Relaxed structures from a DFT study of the reaction Ge-H* + Zr(NMe2)4 → Ge-Zr(NMe2)3* + HNMe2 (ligand exchange on a hydrogen-ended surface) on Ge(100)-(2×1), with one H on each dimer atom

They can include metastable forms and reference structures, such as a clean host or a free molecule. Learned potentials proposed many of the starting structures, and made any amorphous part.

A slab (C8Ge56H48N4Zr), relaxed in r2SCAN+rVV10 with the first 32 atoms held:
117
Lattice="11.3135 0 0 0 11.3135 0 0 0 30" pbc="T T F"
H 3.677 0.849 6.007
H 9.331 0.846 6
H 4.808 1.98 6.007
H 10.467 1.982 6
H 0.846 3.674 6
H 6.505 3.677 6.007
H 1.982 4.811 6
H 7.637 4.808 6.007
H 3.674 6.503 6
H 9.334 6.505 6.007
H 4.811 7.639 6
H 10.465 7.637 6.007
H 0.849 9.334 6.007
H 6.503 9.331 6
H 1.98 10.465 6.007
H 7.639 10.467 6
Ge 2.828 0 6.937
Ge 8.485 0 6.937
Ge 0 2.828 6.937
Ge 5.657 2.828 6.937
Ge 2.828 5.657 6.937
Ge 8.485 5.657 6.937
Ge 0 8.485 6.937
Ge 5.657 8.485 6.937
Ge 1.414 1.414 8.352
Ge 7.071 1.414 8.352
Ge 4.243 4.243 8.352
Ge 9.899 4.243 8.352
Ge 1.414 7.071 8.352
Ge 7.071 7.071 8.352
Ge 4.243 9.899 8.352
Ge 9.899 9.899 8.352
Ge 11.291 0.023 9.757
Ge 2.809 2.847 9.759
Ge 8.506 2.806 9.756
Ge 0.023 5.635 9.758
Ge 5.635 5.68 9.758
Ge 2.851 8.464 9.756
Ge 8.461 8.508 9.757
Ge 5.679 11.291 9.759
Ge 4.245 1.412 11.09
Ge 7.07 4.241 11.082
Ge 9.896 7.071 11.081
Ge 1.417 9.903 11.08
Ge 9.894 1.412 11.251
Ge 1.418 4.241 11.251
Ge 4.247 7.077 11.252
Ge 7.069 9.897 11.257
Ge 5.66 2.829 12.45
Ge 8.483 5.655 12.443
Ge 11.311 8.492 12.434
Ge 2.832 11.308 12.452
Ge 8.479 0 12.716
Ge 11.312 2.825 12.703
Ge 2.836 5.659 12.704
Ge 5.656 8.488 12.725
Ge 1.489 1.331 13.995
Ge 6.987 1.495 14.013
Ge 4.33 4.171 14.002
Ge 9.819 4.318 13.991
Ge 7.149 6.979 14.007
Ge 1.335 7.155 13.977
Ge 9.983 9.824 13.999
Ge 4.159 9.982 14.026
Ge 3.339 2.319 15.248
Ge 10.803 6.175 15.239
Ge 9.038 7.934 15.23
Ge 5.101 0.561 15.267
Ge 7.967 3.354 15.263
Ge 6.203 5.111 15.272
Ge 2.281 9.007 15.258
Ge 0.535 10.778 15.258
H 5.136 7.743 16.579
H 6.317 9.059 16.557
H 5.448 0.236 16.726
H 2.963 2.692 16.693
H 8.349 2.992 16.708
H 5.845 5.468 16.723
H 11.2 5.798 16.672
H 8.692 8.32 16.684
H 2.6 8.616 16.709
H 0.183 11.147 16.707
H 7.776 10.666 16.846
H 9.256 0.315 16.928
C 5.61 8.524 17.199
H 4.811 9.232 17.472
C 8.43 11.213 17.531
H 7.856 0.76 17.914
H 9.671 4.995 18.244
N 6.264 7.968 18.354
H 4.895 6.373 18.609
N 8.909 10.361 18.592
H 0.214 6.651 18.702
H 8.036 5.419 18.773
H 10.722 0.088 18.94
C 9.096 5.52 19.023
N 9.465 6.914 19.118
Zr 8.142 8.487 19.08
C 5.329 7.216 19.168
C 10.859 7.097 19.454
H 4.49 7.843 19.509
H 11.105 8.162 19.517
C 9.815 11.072 19.469
H 9.345 0.659 19.896
H 9.276 4.984 19.969
H 5.823 6.812 20.055
H 10.125 10.437 20.303
H 11.108 6.636 20.423
H 6.762 10.393 20.705
N 7.862 8.644 21.11
C 7.06 9.766 21.554
H 8.888 6.979 21.841
H 6.14 9.439 22.062
C 8.28 7.808 22.207
H 7.611 10.411 22.257
H 7.42 7.384 22.75
H 8.876 8.368 22.945

A slab (C8Ge56H48N4Zr), relaxed in r2SCAN+rVV10 with the first 32 atoms held:
117
Lattice="11.3135 0 0 0 11.3135 0 0 0 30" pbc="T T F"
H 3.677 0.849 6.007
H 9.331 0.846 6
H 4.808 1.98 6.007
H 10.467 1.982 6
H 0.846 3.674 6
H 6.505 3.677 6.007
H 1.982 4.811 6
H 7.637 4.808 6.007
H 3.674 6.503 6
H 9.334 6.505 6.007
H 4.811 7.639 6
H 10.465 7.637 6.007
H 0.849 9.334 6.007
H 6.503 9.331 6
H 1.98 10.465 6.007
H 7.639 10.467 6
Ge 2.828 0 6.937
Ge 8.485 0 6.937
Ge 0 2.828 6.937
Ge 5.657 2.828 6.937
Ge 2.828 5.657 6.937
Ge 8.485 5.657 6.937
Ge 0 8.485 6.937
Ge 5.657 8.485 6.937
Ge 1.414 1.414 8.352
Ge 7.071 1.414 8.352
Ge 4.243 4.243 8.352
Ge 9.899 4.243 8.352
Ge 1.414 7.071 8.352
Ge 7.071 7.071 8.352
Ge 4.243 9.899 8.352
Ge 9.899 9.899 8.352
Ge 11.29 0.024 9.757
Ge 8.506 2.807 9.759
Ge 2.807 2.85 9.757
Ge 0.02 5.637 9.757
Ge 5.636 5.679 9.759
Ge 2.852 8.462 9.757
Ge 8.46 8.507 9.758
Ge 5.681 11.289 9.756
Ge 4.247 1.413 11.078
Ge 7.072 4.243 11.088
Ge 9.894 7.071 11.084
Ge 1.414 9.9 11.078
Ge 1.414 4.246 11.249
Ge 9.895 1.412 11.254
Ge 4.247 7.073 11.255
Ge 7.068 9.896 11.258
Ge 5.658 2.824 12.444
Ge 11.308 8.492 12.437
Ge 2.834 11.311 12.435
Ge 8.483 5.658 12.455
Ge 11.312 2.833 12.704
Ge 2.83 5.66 12.708
Ge 5.657 8.483 12.728
Ge 8.481 11.309 12.716
Ge 1.5 1.339 13.976
Ge 6.985 1.49 14.007
Ge 4.326 4.16 13.995
Ge 9.82 4.322 14.006
Ge 7.159 6.989 14.024
Ge 1.328 7.158 13.984
Ge 9.977 9.814 14.006
Ge 4.152 9.982 14.011
Ge 0.532 10.803 15.237
Ge 5.112 0.54 15.263
Ge 3.349 2.304 15.251
Ge 7.96 3.348 15.264
Ge 6.192 5.108 15.261
Ge 10.795 6.186 15.257
Ge 9.029 7.951 15.282
Ge 2.27 9.024 15.251
H 5.473 0.174 16.712
H 2.963 2.679 16.693
H 8.331 2.971 16.709
H 5.805 5.446 16.71
H 11.215 5.801 16.686
H 8.651 8.341 16.728
H 2.585 8.643 16.705
H 5.139 8.998 16.669
H 8.983 10.902 16.74
H 0.2 11.214 16.679
H 6.331 7.831 17.252
C 5.399 8.345 17.518
H 7.543 0.102 17.637
H 4.614 7.574 17.59
C 8.592 11.135 17.746
H 8.673 5.503 17.906
H 9.148 0.703 18.103
H 10.625 9.287 18.052
H 3.973 10.45 18.423
H 9.78 6.733 18.531
N 8.719 10.023 18.65
N 5.555 9.088 18.75
C 8.982 6.045 18.818
C 10.089 9.665 18.939
H 6.449 5.252 18.974
C 4.332 9.725 19.171
H 3.521 8.994 19.319
H 10.665 10.516 19.334
N 7.882 6.754 19.417
H 9.413 5.296 19.502
Zr 7.4 8.757 19.59
H 10.131 8.87 19.7
C 6.811 5.864 19.815
H 4.486 10.257 20.112
H 5.95 6.431 20.194
H 7.123 5.174 20.614
H 7.48 0.032 21.101
N 7.25 9.31 21.566
C 7.344 10.697 21.971
H 7.035 7.386 22.377
H 6.435 11.029 22.496
C 7.086 8.429 22.7
H 8.192 10.869 22.651
H 6.166 8.654 23.261
H 7.925 8.515 23.408

A slab (C8Ge56H48N4Zr), relaxed in r2SCAN+rVV10 with the first 32 atoms held:
117
Lattice="11.3135 0 0 0 11.3135 0 0 0 30" pbc="T T F"
H 3.677 0.849 6.007
H 9.331 0.846 6
H 4.808 1.98 6.007
H 10.467 1.982 6
H 0.846 3.674 6
H 6.505 3.677 6.007
H 1.982 4.811 6
H 7.637 4.808 6.007
H 3.674 6.503 6
H 9.334 6.505 6.007
H 4.811 7.639 6
H 10.465 7.637 6.007
H 0.849 9.334 6.007
H 6.503 9.331 6
H 1.98 10.465 6.007
H 7.639 10.467 6
Ge 2.828 0 6.937
Ge 8.485 0 6.937
Ge 0 2.828 6.937
Ge 5.657 2.828 6.937
Ge 2.828 5.657 6.937
Ge 8.485 5.657 6.937
Ge 0 8.485 6.937
Ge 5.657 8.485 6.937
Ge 1.414 1.414 8.352
Ge 7.071 1.414 8.352
Ge 4.243 4.243 8.352
Ge 9.899 4.243 8.352
Ge 1.414 7.071 8.352
Ge 7.071 7.071 8.352
Ge 4.243 9.899 8.352
Ge 9.899 9.899 8.352
Ge 11.288 0.023 9.756
Ge 2.809 2.848 9.757
Ge 8.505 2.808 9.759
Ge 0.02 5.635 9.757
Ge 5.636 5.678 9.758
Ge 2.854 8.463 9.757
Ge 8.461 8.51 9.757
Ge 5.68 11.289 9.759
Ge 4.246 1.412 11.085
Ge 7.07 4.243 11.089
Ge 9.895 7.073 11.08
Ge 1.414 9.901 11.076
Ge 1.414 4.24 11.247
Ge 9.89 1.408 11.254
Ge 4.253 7.077 11.253
Ge 7.072 9.9 11.259
Ge 2.825 0 12.44
Ge 8.478 5.668 12.448
Ge 0 8.488 12.435
Ge 5.664 2.819 12.452
Ge 11.307 2.824 12.699
Ge 2.835 5.658 12.694
Ge 5.664 8.49 12.728
Ge 8.48 11.31 12.73
Ge 1.484 1.332 13.991
Ge 6.985 1.493 14.036
Ge 4.324 4.166 13.985
Ge 9.816 4.322 13.98
Ge 7.164 6.998 14.031
Ge 1.341 7.15 13.975
Ge 9.988 9.81 14.005
Ge 4.156 9.989 14.005
Ge 3.332 2.322 15.242
Ge 10.811 6.164 15.235
Ge 2.293 9.006 15.247
Ge 5.083 0.555 15.27
Ge 7.963 3.374 15.261
Ge 6.185 5.118 15.255
Ge 9.06 7.939 15.276
Ge 0.543 10.773 15.253
H 9.125 0.125 16.667
H 5.385 0.196 16.732
H 2.954 2.701 16.686
H 8.358 3.053 16.711
H 5.788 5.444 16.703
H 11.212 5.76 16.664
H 8.75 8.312 16.74
H 2.633 8.617 16.694
H 5.232 9.065 16.706
H 0.191 11.14 16.704
H 7.595 10.554 16.772
H 6.578 8.024 17.193
H 7.692 0.91 17.348
C 8.237 11.267 17.299
H 4.918 7.531 17.539
C 5.594 8.399 17.507
H 8.57 5.954 17.773
H 10.593 7.395 18.353
H 3.926 10.23 18.561
N 8.595 10.776 18.606
H 10.469 0.442 18.71
H 7.131 6.12 18.797
C 8.223 6.169 18.8
N 5.678 9.068 18.785
C 9.524 0.352 19.268
N 8.678 7.454 19.271
C 10.122 7.537 19.338
C 4.388 9.512 19.256
H 9.116 1.371 19.371
H 8.593 5.351 19.436
H 3.685 8.672 19.365
Zr 7.597 9.197 19.515
H 10.438 8.517 19.711
H 10.537 6.775 20.014
H 4.481 9.997 20.23
H 9.761 11.3 20.271
H 6.558 0.06 20.865
N 7.629 9.676 21.5
C 6.964 10.931 21.786
H 7.655 0.358 22.216
H 8.743 8.157 22.397
H 6.126 10.809 22.486
C 8.237 9.085 22.667
H 8.976 9.76 23.124
H 7.492 8.851 23.441

A slab (C8Ge56H48N4Zr), relaxed in r2SCAN+rVV10 with the first 32 atoms held:
117
Lattice="11.3135 0 0 0 11.3135 0 0 0 30" pbc="T T F"
H 3.677 0.848 6.007
H 9.331 0.846 6
H 4.808 1.98 6.007
H 10.467 1.982 6
H 0.846 3.674 6
H 6.505 3.677 6.007
H 1.982 4.811 6
H 7.637 4.808 6.007
H 3.674 6.503 6
H 9.334 6.505 6.007
H 4.811 7.639 6
H 10.465 7.637 6.007
H 0.848 9.334 6.007
H 6.503 9.331 6
H 1.98 10.465 6.007
H 7.639 10.467 6
Ge 2.828 0 6.937
Ge 8.485 0 6.937
Ge 0 2.828 6.937
Ge 5.657 2.828 6.937
Ge 2.828 5.657 6.937
Ge 8.485 5.657 6.937
Ge 0 8.485 6.937
Ge 5.657 8.485 6.937
Ge 1.414 1.414 8.352
Ge 7.071 1.414 8.352
Ge 4.243 4.243 8.352
Ge 9.899 4.243 8.352
Ge 1.414 7.071 8.352
Ge 7.071 7.071 8.352
Ge 4.243 9.899 8.352
Ge 9.899 9.899 8.352
Ge 11.291 0.02 9.759
Ge 8.508 2.804 9.757
Ge 2.807 2.85 9.757
Ge 0.02 5.637 9.757
Ge 5.633 5.68 9.757
Ge 2.85 8.464 9.759
Ge 8.463 8.51 9.759
Ge 5.682 11.289 9.756
Ge 4.244 1.41 11.077
Ge 7.07 4.242 11.078
Ge 9.9 7.076 11.084
Ge 1.414 9.898 11.088
Ge 1.411 4.243 11.249
Ge 9.897 1.409 11.255
Ge 4.245 7.075 11.255
Ge 7.075 9.902 11.258
Ge 5.66 2.822 12.435
Ge 8.479 5.662 12.436
Ge 2.833 11.312 12.444
Ge 0 8.487 12.454
Ge 8.487 -0.001 12.728
Ge 11.311 2.826 12.707
Ge 2.824 5.659 12.704
Ge 5.662 8.49 12.717
Ge 1.496 1.331 13.994
Ge 6.988 1.504 14.012
Ge 4.319 4.157 13.975
Ge 9.814 4.329 13.982
Ge 7.157 6.993 14.005
Ge 1.336 7.151 14.006
Ge 9.982 9.81 14.022
Ge 4.167 9.986 14.007
Ge 7.949 3.387 15.249
Ge 6.169 5.124 15.237
Ge 5.116 0.546 15.264
Ge 3.352 2.308 15.25
Ge 10.786 6.174 15.255
Ge 9.021 7.941 15.28
Ge 2.309 9.012 15.264
Ge 0.548 10.778 15.26
H 5.483 0.187 16.715
H 7.954 0.538 16.703
H 2.976 2.695 16.692
H 8.332 3.071 16.702
H 5.758 5.458 16.679
H 11.17 5.753 16.684
H 8.635 8.317 16.726
H 2.688 8.64 16.709
H 0.206 11.168 16.707
H 6.083 7.986 16.751
H 9.122 10.643 17.251
C 8.622 0.265 17.535
H 9.401 1.042 17.597
H 5.578 9.424 17.655
C 5.855 8.374 17.759
H 0.169 8.284 17.889
H 7.705 6.34 18.045
H 4.975 7.819 18.12
H 6.562 1.712 18.496
H 10.245 7.199 18.536
N 6.972 8.243 18.658
N 7.903 0.106 18.781
C 10.944 7.993 18.809
C 7.332 6.871 18.937
H 0.464 10.504 18.925
C 7.294 1.335 19.227
H 6.483 6.294 19.334
H 8.041 2.133 19.369
N 10.251 9.11 19.398
H 0.379 7.562 19.492
Zr 8.239 9.562 19.593
H 8.13 6.825 19.694
C 11.16 10.172 19.775
H 10.61 11.052 20.134
H 6.778 1.179 20.175
H 0.532 9.863 20.579
H 5.678 9.229 21.208
N 7.695 9.68 21.573
C 6.345 9.453 22.045
H 9.62 10.117 22.293
H 5.945 10.334 22.569
H 6.296 8.607 22.748
C 8.604 9.957 22.664
H 8.305 10.856 23.223
H 8.644 9.125 23.384

A slab (C6Ge56H41N3Zr), relaxed in r2SCAN+rVV10 with the first 32 atoms held:
107
Lattice="11.3135 0 0 0 11.3135 0 0 0 30" pbc="T T F"
H 3.677 0.849 6.007
H 9.331 0.846 6
H 4.808 1.98 6.007
H 10.467 1.982 6
H 0.846 3.674 6
H 6.505 3.677 6.007
H 1.982 4.811 6
H 7.637 4.808 6.007
H 3.674 6.503 6
H 9.334 6.505 6.007
H 4.811 7.639 6
H 10.465 7.637 6.007
H 0.849 9.334 6.007
H 6.503 9.331 6
H 1.98 10.465 6.007
H 7.639 10.467 6
Ge 2.828 0 6.937
Ge 8.485 0 6.937
Ge 0 2.828 6.937
Ge 5.657 2.828 6.937
Ge 2.828 5.657 6.937
Ge 8.485 5.657 6.937
Ge 0 8.485 6.937
Ge 5.657 8.485 6.937
Ge 1.414 1.414 8.352
Ge 7.071 1.414 8.352
Ge 4.243 4.243 8.352
Ge 9.899 4.243 8.352
Ge 1.414 7.071 8.352
Ge 7.071 7.071 8.352
Ge 4.243 9.899 8.352
Ge 9.899 9.899 8.352
Ge 11.29 0.024 9.758
Ge 8.507 2.805 9.76
Ge 2.807 2.851 9.756
Ge 0.021 5.639 9.755
Ge 5.634 5.678 9.759
Ge 2.848 8.463 9.761
Ge 8.463 8.507 9.757
Ge 5.685 11.288 9.755
Ge 4.25 1.414 11.073
Ge 7.073 4.245 11.086
Ge 9.899 7.073 11.084
Ge 1.405 9.897 11.086
Ge 1.414 4.247 11.246
Ge 9.896 1.409 11.259
Ge 4.244 7.071 11.256
Ge 7.072 9.898 11.255
Ge 5.659 2.827 12.442
Ge 8.488 5.661 12.448
Ge 2.835 11.312 12.426
Ge 11.296 8.492 12.457
Ge 11.312 2.839 12.702
Ge 2.822 5.659 12.711
Ge 5.671 8.472 12.716
Ge 8.493 11.297 12.725
Ge 1.502 1.339 13.968
Ge 6.994 1.49 13.998
Ge 4.327 4.165 13.996
Ge 9.828 4.341 14.004
Ge 7.206 7.022 14.018
Ge 1.311 7.149 13.999
Ge 9.942 9.772 14.047
Ge 4.163 9.973 13.985
Ge 5.115 0.531 15.236
Ge 3.355 2.299 15.245
Ge 7.959 3.363 15.242
Ge 6.205 5.136 15.228
Ge 2.283 9.024 15.229
Ge 0.534 10.793 15.213
Ge 10.739 6.233 15.269
Ge 8.946 8.008 15.472
H 5.468 0.14 16.682
H 2.976 2.66 16.695
H 8.323 3.002 16.7
H 5.849 5.456 16.692
H 11.214 5.779 16.667
H 2.615 8.676 16.693
H 0.282 11.206 16.675
H 4.79 7.502 17.061
H 5.721 9 17.055
H 9.132 0.513 17.401
C 5.292 8.228 17.715
H 9.944 10.33 17.842
Zr 8.098 8.483 18.129
C 9.223 11.081 18.203
H 4.526 8.723 18.327
H 6.82 0.921 18.38
H 8.746 5.883 18.536
N 6.321 7.603 18.527
N 7.951 10.461 18.517
H 5.3 5.789 18.865
H 10.474 5.819 18.869
C 6.986 0.073 19.057
H 9.677 0.254 19.078
C 9.526 6.234 19.229
H 6.028 10.888 19.219
N 9.56 7.686 19.278
C 5.801 6.596 19.419
H 0.286 7.869 19.772
H 7.329 0.481 20.019
H 6.606 6.156 20.009
H 5.064 7.024 20.113
C 10.611 8.194 20.126
H 10.596 9.285 20.139
H 9.307 5.799 20.215
H 10.499 7.84 21.16

A slab (C6Ge56H41N3Zr), relaxed in r2SCAN+rVV10 with the first 32 atoms held:
107
Lattice="11.3135 0 0 0 11.3135 0 0 0 30" pbc="T T F"
H 3.677 0.849 6.007
H 9.331 0.846 6
H 4.808 1.98 6.007
H 10.467 1.982 6
H 0.846 3.674 6
H 6.505 3.677 6.007
H 1.982 4.811 6
H 7.637 4.808 6.007
H 3.674 6.503 6
H 9.334 6.505 6.007
H 4.811 7.639 6
H 10.465 7.637 6.007
H 0.849 9.334 6.007
H 6.503 9.331 6
H 1.98 10.465 6.007
H 7.639 10.467 6
Ge 2.828 0 6.937
Ge 8.485 0 6.937
Ge 0 2.828 6.937
Ge 5.657 2.828 6.937
Ge 2.828 5.657 6.937
Ge 8.485 5.657 6.937
Ge 0 8.485 6.937
Ge 5.657 8.485 6.937
Ge 1.414 1.414 8.352
Ge 7.071 1.414 8.352
Ge 4.243 4.243 8.352
Ge 9.899 4.243 8.352
Ge 1.414 7.071 8.352
Ge 7.071 7.071 8.352
Ge 4.243 9.899 8.352
Ge 9.899 9.899 8.352
Ge 11.292 0.023 9.758
Ge 8.507 2.804 9.76
Ge 2.806 2.85 9.756
Ge 0.021 5.638 9.754
Ge 5.635 5.68 9.759
Ge 2.849 8.464 9.761
Ge 8.46 8.507 9.758
Ge 5.682 11.288 9.755
Ge 4.247 1.412 11.075
Ge 7.075 4.247 11.086
Ge 9.898 7.071 11.08
Ge 1.408 9.898 11.089
Ge 1.414 4.247 11.245
Ge 9.895 1.408 11.257
Ge 4.248 7.076 11.257
Ge 7.067 9.897 11.256
Ge 5.655 2.83 12.436
Ge 8.492 5.659 12.449
Ge 11.294 8.491 12.449
Ge 2.838 11.31 12.439
Ge 11.311 2.837 12.7
Ge 2.824 5.664 12.705
Ge 5.67 8.476 12.729
Ge 8.486 11.296 12.721
Ge 1.496 1.34 13.972
Ge 6.989 1.495 13.989
Ge 4.325 4.17 13.99
Ge 9.832 4.336 14.006
Ge 7.213 7.021 14.02
Ge 1.313 7.153 13.989
Ge 9.937 9.771 14.036
Ge 4.162 9.978 14.012
Ge 5.115 0.554 15.248
Ge 3.346 2.312 15.244
Ge 7.96 3.358 15.239
Ge 6.207 5.135 15.222
Ge 2.263 9.028 15.236
Ge 0.512 10.797 15.212
Ge 10.753 6.228 15.263
Ge 8.966 8.002 15.468
H 5.487 0.214 16.705
H 2.969 2.678 16.693
H 8.318 2.979 16.693
H 5.847 5.464 16.682
H 11.232 5.793 16.667
H 4.935 7.874 16.692
H 2.573 8.662 16.701
H 0.216 11.203 16.667
H 6.102 9.178 16.911
C 5.446 8.477 17.457
H 4.691 9.087 17.972
H 9.883 0.121 18.209
H 8.164 5.537 18.176
Zr 8.15 8.187 18.159
H 9.837 5.028 18.396
N 6.214 7.655 18.368
H 7.48 0.719 18.518
H 4.81 6.086 18.493
H 10.384 9.769 18.476
N 8.321 10.114 18.746
C 9.7 10.553 18.835
C 9.014 5.572 18.876
C 5.408 6.742 19.14
H 6.36 10.771 19.062
C 7.384 11.137 19.148
N 9.38 6.946 19.185
H 0.092 6.567 19.622
H 8.709 5.02 19.776
H 6.041 6.115 19.77
H 4.711 7.287 19.79
H 9.988 10.797 19.868
C 10.516 7.035 20.069
H 7.551 0.131 20.19
H 10.752 8.078 20.284
H 10.322 6.527 21.023

A slab (C6Ge56H41N3Zr), relaxed in r2SCAN+rVV10 with the first 32 atoms held:
107
Lattice="11.3135 0 0 0 11.3135 0 0 0 30" pbc="T T F"
H 3.677 0.849 6.007
H 9.331 0.846 6
H 4.808 1.98 6.007
H 10.467 1.982 6
H 0.846 3.674 6
H 6.505 3.677 6.007
H 1.982 4.811 6
H 7.637 4.808 6.007
H 3.674 6.503 6
H 9.334 6.505 6.007
H 4.811 7.639 6
H 10.465 7.637 6.007
H 0.849 9.334 6.007
H 6.503 9.331 6
H 1.98 10.465 6.007
H 7.639 10.467 6
Ge 2.828 0 6.937
Ge 8.485 0 6.937
Ge 0 2.828 6.937
Ge 5.657 2.828 6.937
Ge 2.828 5.657 6.937
Ge 8.485 5.657 6.937
Ge 0 8.485 6.937
Ge 5.657 8.485 6.937
Ge 1.414 1.414 8.352
Ge 7.071 1.414 8.352
Ge 4.243 4.243 8.352
Ge 9.899 4.243 8.352
Ge 1.414 7.071 8.352
Ge 7.071 7.071 8.352
Ge 4.243 9.899 8.352
Ge 9.899 9.899 8.352
Ge 11.291 0.023 9.758
Ge 8.507 2.804 9.76
Ge 2.806 2.85 9.756
Ge 0.021 5.638 9.754
Ge 5.636 5.679 9.759
Ge 2.849 8.464 9.761
Ge 8.461 8.507 9.758
Ge 5.683 11.288 9.754
Ge 4.247 1.412 11.075
Ge 7.075 4.247 11.086
Ge 9.898 7.071 11.081
Ge 1.408 9.898 11.089
Ge 1.414 4.247 11.245
Ge 9.895 1.408 11.258
Ge 4.248 7.076 11.257
Ge 7.067 9.897 11.256
Ge 5.656 2.829 12.437
Ge 8.493 5.659 12.449
Ge 2.838 11.31 12.437
Ge 11.293 8.492 12.45
Ge 11.311 2.837 12.7
Ge 2.824 5.664 12.705
Ge 5.671 8.475 12.728
Ge 8.487 11.296 12.722
Ge 1.498 1.34 13.971
Ge 6.989 1.493 13.991
Ge 4.325 4.169 13.99
Ge 9.832 4.336 14.006
Ge 7.213 7.02 14.02
Ge 1.313 7.152 13.988
Ge 9.937 9.771 14.039
Ge 4.162 9.977 14.009
Ge 5.114 0.551 15.248
Ge 3.347 2.31 15.244
Ge 7.959 3.358 15.24
Ge 6.206 5.134 15.223
Ge 2.265 9.027 15.233
Ge 0.516 10.796 15.212
Ge 10.753 6.229 15.263
Ge 8.964 8.002 15.471
H 5.484 0.205 16.704
H 2.97 2.678 16.693
H 8.318 2.983 16.696
H 5.845 5.463 16.684
H 11.236 5.792 16.665
H 4.904 7.823 16.735
H 2.574 8.663 16.699
H 0.231 11.204 16.668
H 6.055 9.146 16.913
C 5.419 8.444 17.481
H 4.664 9.05 18.002
H 9.833 0.143 18.129
H 8.204 5.557 18.184
Zr 8.14 8.206 18.163
H 9.883 5.081 18.434
N 6.215 7.646 18.39
H 10.353 9.803 18.433
H 7.427 0.73 18.467
H 4.854 6.042 18.548
N 8.292 10.14 18.732
C 9.669 10.591 18.783
C 9.041 5.609 18.899
H 6.333 10.788 19.072
C 7.355 11.165 19.124
C 5.438 6.724 19.181
N 9.376 6.99 19.21
H 0.087 6.653 19.684
H 8.732 5.05 19.794
H 6.093 6.124 19.815
H 4.73 7.258 19.828
H 9.974 10.867 19.802
C 10.495 7.105 20.112
H 7.543 0.191 20.152
H 10.706 8.154 20.327
H 10.294 6.598 21.066

A slab (C6Ge56H41N3Zr), relaxed in r2SCAN+rVV10 with the first 32 atoms held:
107
Lattice="11.3135 0 0 0 11.3135 0 0 0 30" pbc="T T F"
H 3.677 0.848 6.007
H 9.331 0.846 6
H 4.808 1.98 6.007
H 10.467 1.982 6
H 0.846 3.674 6
H 6.505 3.677 6.007
H 1.982 4.811 6
H 7.637 4.808 6.007
H 3.674 6.503 6
H 9.334 6.505 6.007
H 4.811 7.639 6
H 10.465 7.637 6.007
H 0.848 9.334 6.007
H 6.503 9.331 6
H 1.98 10.465 6.007
H 7.639 10.467 6
Ge 2.828 0 6.937
Ge 8.485 0 6.937
Ge 0 2.828 6.937
Ge 5.657 2.828 6.937
Ge 2.828 5.657 6.937
Ge 8.485 5.657 6.937
Ge 0 8.485 6.937
Ge 5.657 8.485 6.937
Ge 1.414 1.414 8.352
Ge 7.071 1.414 8.352
Ge 4.243 4.243 8.352
Ge 9.899 4.243 8.352
Ge 1.414 7.071 8.352
Ge 7.071 7.071 8.352
Ge 4.243 9.899 8.352
Ge 9.899 9.899 8.352
Ge 11.292 0.023 9.759
Ge 8.507 2.804 9.76
Ge 2.806 2.85 9.756
Ge 0.021 5.638 9.754
Ge 5.636 5.68 9.759
Ge 2.849 8.464 9.762
Ge 8.46 8.507 9.758
Ge 5.682 11.288 9.755
Ge 4.246 1.412 11.076
Ge 7.075 4.246 11.086
Ge 9.898 7.071 11.081
Ge 1.408 9.898 11.09
Ge 1.414 4.247 11.246
Ge 9.896 1.407 11.258
Ge 4.248 7.076 11.257
Ge 7.067 9.897 11.256
Ge 5.655 2.829 12.437
Ge 8.492 5.659 12.449
Ge 11.294 8.491 12.45
Ge 2.838 11.31 12.44
Ge 11.311 2.837 12.7
Ge 2.824 5.664 12.705
Ge 5.67 8.476 12.729
Ge 8.487 11.296 12.722
Ge 1.496 1.34 13.974
Ge 6.989 1.494 13.99
Ge 4.325 4.169 13.99
Ge 9.832 4.336 14.006
Ge 7.213 7.02 14.02
Ge 1.314 7.152 13.99
Ge 9.938 9.77 14.037
Ge 4.162 9.978 14.012
Ge 5.114 0.554 15.25
Ge 3.347 2.312 15.245
Ge 7.959 3.358 15.239
Ge 6.206 5.135 15.221
Ge 2.265 9.027 15.238
Ge 0.513 10.796 15.214
Ge 10.754 6.228 15.262
Ge 8.966 8.001 15.468
H 5.487 0.214 16.707
H 2.971 2.681 16.694
H 8.316 2.98 16.695
H 5.845 5.464 16.682
H 11.234 5.792 16.666
H 4.943 7.886 16.704
H 2.576 8.66 16.702
H 0.214 11.202 16.669
H 6.119 9.182 16.914
C 5.462 8.486 17.465
H 4.714 9.1 17.985
H 8.153 5.537 18.158
Zr 8.169 8.181 18.166
H 9.937 0.096 18.253
H 9.821 5.005 18.371
N 6.231 7.658 18.37
H 7.538 0.713 18.514
H 4.823 6.093 18.495
H 10.42 9.738 18.513
N 8.358 10.102 18.769
C 9.005 5.553 18.858
C 9.741 10.526 18.872
C 5.425 6.745 19.142
H 6.401 10.783 19.063
N 9.388 6.92 19.179
C 7.428 11.139 19.152
H 0.098 6.518 19.599
H 8.694 4.994 19.751
H 6.059 6.115 19.768
H 4.73 7.289 19.797
H 10.022 10.761 19.908
C 10.53 6.987 20.057
H 7.591 0.143 20.192
H 10.776 8.025 20.285
H 10.337 6.468 21.006
